DFT results

trigonal SnSi5C4Ge2 (space group P3m1, No. 156), +1.5% biaxial strain in the (10-10) plane
functional: r2SCAN
average volume per atom: 14.7 A^3/atom